Computed values

With MACE-MPA-0 (machine-learned potential), we obtain for rhombohedral AgSn2Sb (R-3m) (ε_biax = -1.5% in the (0001) plane) an energy relative to the unstrained cell of 0.870 meV/atom and a mean in-plane stress, positive in tension of -0.331 GPa.